Compound & Symmetry & Case & Method & Remark & Result & observed \\
\hline
PdPtTe2 & P-3m1 & neutral Te-on-Pt antisite, 36-atom cell, from the pure elements & PET-OMat-S (machine-learned potential) & - & E_form 1.7 eV & - \\
SnBaS₂ & P2₁/c & (010)-oriented surface, 6.0 Å film & PET-OMat-S (machine-learned potential) & - & E_surf 0.2 J m⁻² & - \\
ordered Hf₀.₅Zr₀.₅Se₂ & P2₁/m & (010)-oriented surface, 5.9 Å film & PBE & - & IP 5.0 eV & - \\
beta-CuPd & - & - & r2SCAN & - & average band velocity magnitude at EF 4.157 10⁵ m/s & - \\
chalcopyrite cadmium germanium diphosphide & I4̄2d & - & r2SCAN & - & calculated band gap 1.2 eV & band gap 1.8 eV (0 K) \\
PtRb₃O₂ & P4₂/mnm & - & PBE & - & volume 26 Å³/atom & - \\
MgZnSe2 & R3m & (11-20) surface, 12.4 Å film & LDA & - & calculated lowest direct band-gap energy E_dir 1.829 eV & - \\
AuSrAs & Cmcm & Si_As center, under +3% of biaxial strain in the (10-10) plane (on the ordered crystal's own axes), 1 in 8 & PET-OMat-S (machine-learned potential) & - & substitutional energy 0.8 eV & - \\
Zr₂N₂ClBr & - & Ta_Zr center (site 1 of 2) in a sheet, 1 in 8 & HSEsol & - & calculated largest eigenvalue gap in the neighborhood of the Fermi level 2.300 eV; calculated HOMO-LUMO energy gap ΔEHL 0.000 eV & - \\
Ag4WO4 & I4/mmm & (001) surface, 9.7 Å film & PBE & - & IP 5.3 eV & - \\
BeCd₃S₂Se₂ & Cmm2 & Beᵢ× center, 32-atom cell & HSE06@PBE & - & calculated largest eigenvalue gap in the neighborhood of the Fermi level 1.569 eV; calculated HOMO-LUMO energy gap ΔEHL 1.569 eV & - \\
Ni2GeSi & Pmm2 & - & r2SCAN & - & electronic DOS in a window of about ±0.2 eV centered on the Fermi energy 0.299 states/eV per atom; average band velocity magnitude at EF 6.059 10⁵ m/s & - \\
SnAg₂Te₃ & Imm2 & (100)-oriented surface, 9.1 Å film & LDA & doubtful & electronic DOS in a window of about ±0.2 eV centered on the Fermi energy 0.151 states/eV per atom & - \\
Hf₂Ge & I4/mcm & V_Ge× center, 24-atom cell & PBE & - & electronic DOS in a window of about ±0.4 eV centered on the Fermi energy 0.563 states/eV per atom & - \\
hcp yttrium & P6₃/mmc & (101̄0)-oriented surface, 6.2 Å film & r2SCAN & - & electronic DOS in a window of about ±0.2 eV centered on the Fermi energy 1.353 states/eV per atom & - \\
zinc-blende gallium(III) arsenide & F4̄3m & Liᵢ× center, 32-atom cell, Ga-rich & r2SCAN & doubtful & E_form 0.5 eV & - \\